AgK₂Cs₃Sb₂ [R3̄m] (-3% biaxial strain in the (0001) plane) was studied in HSE06, where its strain perpendicular to the (0001) plane equals 0.961 %.